Calculated properties

PET-OMat-S (machine-learned potential) predicts that LiFe6SiGe3 (R3m) has a bulk modulus K of 131 GPa.

PBE gives Ba4Al2TaNbO12 (I4/mmm) a bulk modulus K of 154 GPa.

rVV10 gives hexagonal B1 N1 (P$\bar{6}$m2, no. 187) a bulk modulus K of 136 GPa. Measurements on B1 N1 (cubic, F-43m) find a bulk modulus of 369 GPa.

PET-OMat-S (machine-learned potential) predicts that hexagonal Fe6 Ge1 Si3 Sn2 (P$\bar{6}$m2, no. 187) has a bulk modulus K of 128 GPa.